## Cd₃ZnTe₂S₂ [Cmm2]
PBEsol+U results
directional harmonic mean hole mass ⟨1/m_h*⟩⁻¹: 0.179 m0
mixing energy relative to Cd₃ZnTe₄ and Cd₃ZnS₄ in the P4̄3m structure: 42.49 meV per atom

## Cu3TaSeS3 [R3m]
r2SCAN results
directional harmonic mean hole mass ⟨1/m_h*⟩⁻¹: 0.757 m0
mixing energy relative to Cu₃TaS₄ and Cu₃TaSe₄ in the P4̄3m structure: -2.563 meV per atom

## Li₄AlGa₃O₈ [P1]
r2SCAN results
directional harmonic mean hole mass ⟨1/m_h*⟩⁻¹: 1.306 m0
mixing energy relative to LiGaO₂ and LiAlO₂ in the Pna21 structure: 1.848 meV per atom

## Zn₃CdO₄ [P4̄3m]
SCAN results
directional harmonic mean hole mass ⟨1/m_h*⟩⁻¹: 0.371 m0